Computed values

MgCdZnTe3 (P3m1) | PET-OMAD-S (machine-learned potential) | lowest zone-centre optic mode frequency (negative when imaginary) 31.80 1/cm
HfTaC2 (P4/mmm, no. 123) | r²SCAN | V/N 11.7 A^3/atom